At the BEEF-vdW level, a copper dopant on a zinc site in orthorhombic TiAuZnGa (space group Pmmm, #47) (1 out of 8) shows a mean density of states in a window of roughly ±0.4 eV centred on E_F of 0.652 states/eV per atom.

According to HSE06 hybrid DFT, the (001) surface plane of monoclinic SrCuInS₃ (space group P2₁/m, #11) (film thickness 8.1 Å) has an IP of 5.55 eV.

According to r2SCAN meta-GGA, monoclinic Sn₃Si₃N₈ (space group Cc, #9) (remark: doubtful: two programs disagree under PBEsol) has an enthalpy of formation of -0.45 eV per atom.

At the LAK level, Zr3NiIrPdAl3 (space group P-6) shows an enthalpy of formation of -0.82 eV per atom.

According to HSE06 hybrid DFT, a bismuth dopant on a tellurium site (site 2 of 5) in monoclinic Ga₃AlSeTe₅ (space group Cm, #8) (1 out of 15) has a theoretical highest occupied to lowest unoccupied eigenvalue gap of 0.000 eV.

According to r2SCAN meta-GGA, a tellurium dopant on an antimony site in monoclinic Ga₃NPSb (space group C2, #5) (1 out of 5) has a mean density of states in a window of roughly ±0.4 eV centred on E_F of 0.132 states/eV per atom.

According to optPBE-vdW, a neutral silicon-on-nickel antisite defect (site 3 of 5) in tetragonal FeNi₁₄Si (space group P4/mmm, #123) (32-atom host supercell, chemical potentials taken from the elemental phases) (remark: doubtful: it includes the strain energy of another functional's geometry) has an E_form of -1.35 eV.

At the DFT (PBEsol) level, a silver dopant on a bismuth site in cubic Nb₃Bi (space group Pm3̄n, #223) (1 out of 8) shows an energy of substitution of 1.57 eV.

At the PET-OMat-S+D3(BJ) (machine-learned potential) level, a nanosheet of trigonal AlPSiS (space group P3m1, #156) (number of layers: 2) shows an energy of cleavage of 0.34 J/m^2.

According to r2SCAN meta-GGA, a silver dopant on a ruthenium site in trigonal Ru₂CoAl₃ (space group P3̄m1, #164) (1 out of 12) has a length of lattice vector a of 4.160 Å, a unit-cell edge length c of 5.114 Å, an average distance from the dopant site to its 8 nearest neighbors of 2.662 Å and a relative change in volume per atom of 0.822 %.

At the DFT-LDA level, the (10-10) surface of ScRuIn (space group P-62m) (10.9 Å film) (remark: doubtful: it includes the strain energy of another functional's geometry) shows a surface energy of 1.71 J/m^2.

According to DFT (PBEsol), a neutral selenium vacancy (next to 3 Cr and 1 Ni) in cubic InCr₄NiSe₈ (space group F4̄3m, #216) (28-atom host supercell, chemical potentials taken from the elemental phases) (remark: doubtful) has an E_form of 2.91 eV.